Calculated properties

r2SCAN+rVV10 gives magnesium-doped Hf0.5Zr0.5O2, monoclinic P21/c polymorph, 3.12% cation-site substitution, 1.56% of O sites vacant as compensation (epitaxial constraint: polar phase (001), biaxial strain -2%, orientation of lowest energy for this phase, 1 SQS, Zr16Hf15MgO63) a monoclinic β angle of 98.0 degrees, a cell volume normalized per cation site of 33.60 Å3 and an average in-plane normal stress, (σ1 + σ2)/2, tension positive of -9.7 GPa.

r2SCAN+rVV10 gives iron-doped ZrO2, monoclinic P21/c polymorph, 12.5% cation-site substitution, 3.12% of O sites vacant as compensation (stress-free, Zr28Fe4O62 SQS supercell, one configuration) a monoclinic β angle of 98.8 degrees, a cell volume normalized per cation site of 34.44 Å3 and a total spin magnetic moment per cell, from a ferromagnetic starting configuration of 20 μB.

r2SCAN+rVV10 predicts that Ti-doped m-Hf0.5Zr0.5O2 (P21/c), 6.25 cat% Ti (epitaxial constraint: polar phase (001), biaxial strain +1%, orientation of lowest energy for this phase, 1 SQS, Hf15Zr15Ti2O64) has a monoclinic β angle of 99.0 degrees, a cell volume normalized per cation site of 34.49 Å3 and an average in-plane normal stress, (σ1 + σ2)/2, tension positive of 3.9 GPa.

r2SCAN+rVV10 predicts that monoclinic P21/c Hf0.5Zr0.5O2 with uncompensated V_O on 1.56% of the O sites (epitaxial constraint: polar phase (001), biaxial strain -2%, orientation of lowest energy for this phase, 1 SQS, Hf16Zr16O63) has a monoclinic β angle of 97.9 degrees, a cell volume normalized per cation site of 33.55 Å3 and an average in-plane normal stress, (σ1 + σ2)/2, tension positive of -9.8 GPa.

r2SCAN+rVV10 gives Ti-doped m-ZrO2 (P21/c), 12.5 cat% Ti (epitaxial constraint: polar phase (001), biaxial strain +2%, orientation of lowest energy for this phase, 1 SQS, Zr28Ti4O64) a monoclinic β angle of 99.5 degrees, a cell volume normalized per cation site of 34.59 Å3 and an average in-plane normal stress, (σ1 + σ2)/2, tension positive of 0.3 GPa.

r2SCAN+rVV10 gives Y-doped m-ZrO2 (P21/c, 6.25% cation substitution, charge-compensating vacancies at 1.56% of O sites, dopants sequentially filling neighboring cation planes normal to the polar-phase b axis) (Zr30Y2O63 cell at its equilibrium lattice parameters) a monoclinic β angle of 99.1 degrees and a cell volume normalized per cation site of 35.38 Å3.

r2SCAN+rVV10 predicts that Y/V co-substituted ZrO2 (monoclinic, P21/c) with cation fractions of 9.38% and 9.38%, respectively (stress-free, Zr26Y3V3O64 SQS supercell, one configuration) has a monoclinic β angle of 98.2 degrees and a cell volume normalized per cation site of 35.31 Å3.

r2SCAN+rVV10 gives monoclinic (P21/c) HfO2 with Y on 6.25% of the cation sites, Gd on 6.25% of the cation sites and compensating vacancies on 3.12% of the O sites (stress-free, one quasi-random Hf28Y2Gd2O62 cell) a monoclinic β angle of 98.9 degrees and a cell volume normalized per cation site of 35.04 Å3.